DFT results

AmCrO3 (Pnma, No. 62) by HSE06 hybrid DFT → calculated direct gap Eg^dir 2.81 eV
PtNi6Sc12 (Im-3, No. 204) by r2SCAN meta-GGA → magnetic moment 0.20 μB/atom
Ba2Sr2Au (P4/mmm) by r2SCAN meta-GGA → modulus of rigidity 8.8 GPa, Young's modulus 22.6 GPa, negative ratio of transverse to axial strain 0.28, density 4.18 g/cm^3, B 17.2 GPa, universal elastic anisotropy index 0.08
YSb5O12 (R-3m, No. 166) by r2SCAN meta-GGA → shortest Sb–O distance 1.97 angstrom, shortest Y–O distance 2.60 angstrom
Bi6SnCa2 (C2/m, No. 12) by r2SCAN+rVV10 → bulk elastic modulus 37 GPa
Rh5Al6 (Immm) by r2SCAN meta-GGA → electron occupation of the 4d subshell per rhodium atom 8.5, rhodium 4d band centre (filled states only, Fermi level at zero) -3.25 eV, electron occupation of the 3p subshell per aluminum atom 2.0, aluminum 3p band centre (filled states only, Fermi level at zero) -4.24 eV
ThCaLi2Cl8 (P-1, No. 2) by r2SCAN+rVV10 shifted to the HSE06 gap → 589 nm refractive index along an indicatrix axis inclined at 35° to b 1.69, principal index of refraction at λ = 589 nm with vibration direction 11° from c 1.73, refractive index at 589 nm for light polarized at 35° to a 1.73
ReP2O7 (P-1, No. 2) by r2SCAN meta-GGA → hole effective mass along a direction 5° from [1−1−1] 3.3 m_0, hole effective mass at 29° from the normal to the bc plane 7.2 m_0
SrTe3S6 (Cmc2_1, No. 36) by r2SCAN+rVV10 → E(VB) − E(VB−1) 0.03 eV
Al8Au4SrSi (I4/mmm, No. 139) by r2SCAN meta-GGA → spectral width of the indefinite-permittivity range 0.00 eV, ⟨ε2^inter⟩ (800–2500 nm) 39
Cs2VOF4·H2O (C2/c, No. 15) by r2SCAN+U shifted to the HSE06 gap → refractive index at 589 nm for light polarized at 40° to a 1.53, principal index of refraction at λ = 589 nm with vibration direction 43° from c 1.55, n (E ∥ b, λ = 589 nm) 1.66
ε-vanadyl phosphate (Cc, No. 9) by r2SCAN meta-GGA → electron density-of-states effective mass 2.9 m_0, effective density of states in the conduction band at 300 K 1.2e+20 cm^-3, energy distance from the lowest conduction band to the next 0.08 eV, hole eff. mass 3.0 m_0, hole density-of-states effective mass 5.8 m_0, effective density of states for holes at T = 300 K 3.5e+20 cm^-3
Mo2PrTlO8 (Pbcn, No. 60) by r2SCAN shifted to the HSE06 gap → na(589 nm) 2.10, n (E ∥ b, λ = 589 nm) 2.13, c-axis refractive index at 589 nm 2.09
Co12Nd2P7 (P-6, No. 174) by r2SCAN meta-GGA → modulus of rigidity 105 GPa, Young's modulus 267 GPa, negative ratio of transverse to axial strain 0.27, density 7.83 g/cm^3, B 190 GPa, universal elastic anisotropy index 0.01
MgBa2C6O6N6 (R-3, No. 148) by r2SCAN shifted to the HSE06 gap → long-wavelength index of refraction 1.85, optical permittivity ε_opt 3.44, refractive index at 589 nm 1.89, long-wavelength Δn 0.328, birefringence at 589 nm 0.356, constringence 37
GaNiMgSr (R3m, No. 160) by r2SCAN meta-GGA → unsigned quadrupole coupling constant (QCC) of Mg 10.9 MHz, highest pure quadrupole resonance frequency of magnesium 3.28 MHz, nickel electric field gradient (Vzz) 3.06 ×10²¹ V/m², asymmetry parameter η of the Ni EFG tensor 0.00, unsigned quadrupole coupling constant (QCC) of Ni 12.0 MHz, highest pure quadrupole resonance frequency of nickel 5.99 MHz
WMnCo (Imma) by r2SCAN meta-GGA → electronic DOS at the Fermi energy 0.57 per eV per atom
PaAgNa2Br8 (P2/m, No. 10) by r2SCAN+rVV10 → bromine 4p band centre (filled states only, valence band top at zero) -2.48 eV
VTi2C3 (Immm, No. 71) by r2SCAN meta-GGA → plasma energy ħω_p 4.67 eV, root-mean-square Fermi velocity 4.89 ×10⁵ m/s, ρλ 11.7 ×10⁻¹⁶ Ω m², minimum plasma energy ħω_p 4.04 eV, maximum plasma frequency 4.97 eV, ρλ product along the best axis 10.3 ×10⁻¹⁶ Ω m²
VOF3 (vanadium(V) oxyfluoride) (Cm, No. 8) by r2SCAN+rVV10 → E_f -2.88 eV atom⁻¹
CuTmGe (P6_3/mmc, No. 194) by r2SCAN meta-GGA → bulk elastic modulus 101 GPa
GaCrNbC (P-3m1, No. 164) by r2SCAN meta-GGA → C11 303 GPa, C12 98.1 GPa, C13 93.2 GPa, C33 245 GPa, C44 108 GPa, C14 -14.6 GPa
Mn5Ti3P4 (Pm, No. 6) by r2SCAN meta-GGA → E_f -0.92 eV atom⁻¹
Tl2GeBr4 (C2/m, No. 12) by HSE06 hybrid DFT → calculated band gap 2.19 eV
BaSc2S3 (P-3m1) by r2SCAN meta-GGA → E_f -2.13 eV atom⁻¹
Nb2Ti3C4 (C2/m, No. 12) by r2SCAN meta-GGA → unscreened plasma energy of the conduction electrons 3.21 eV, smallest eigenvalue of the unscreened plasma frequency tensor 2.75 eV, ħω of the lowest plasmon 22.46 eV, percentage of solar radiation absorbed by an opaque slab 47 %, T_vis of a 10 nm film 22 %, spectral width of the indefinite-permittivity range 0.00 eV
C6H6MnO6S (Pnma, No. 62) by r2SCAN+rVV10 → bandgap pressure coefficient αP -171 meV/GPa, calculated band gap volume deformation potential 4.03 eV, calculated change in the smallest direct energy gap per unit volumetric strain 3.81 eV, volume scaling exponent of the magnetic moment 0.03, B 23.5 GPa
ZnSnF6 (zinc hexafluorostannate) (P-31c, No. 163) by r2SCAN meta-GGA → shortest Sn–F distance 1.98 angstrom, shortest Zn–F distance 2.02 angstrom
Bi6PtNi2 (P-31m, No. 162) by r2SCAN+rVV10 → Ni 3d PDOS at EF (states/eV/Ni atom) 0.38, Pt 5d PDOS at EF (states/eV/Pt atom) 0.18, Bi 6s PDOS at EF (states/eV/Bi atom) 0.043, Bi 6p PDOS at EF (states/eV/Bi atom) 0.40
ZnCuKS2 (Cmme, No. 67) by r2SCAN meta-GGA → cell volume per atom 22.1 Å3/atom
CoCaSr3O6 (R-3c, No. 167) by r2SCAN+U → electron density-of-states effective mass 5.6 m_0, effective density of states in the conduction band at 300 K 3.3e+20 cm^-3, energy offset of the next same-spin conduction band 0.00 eV, energy separation to the opposite-spin conduction band minimum 0.08 eV, hole eff. mass 3.3 m_0, hole density-of-states effective mass 2.0 m_0
Fe2Cs7O8 (P2_1/c, No. 14) by r2SCAN+U → C44 10.0 GPa, C55 13.7 GPa, C66 9.9 GPa, C15 4.3 GPa, C25 2.5 GPa, C35 -2.4 GPa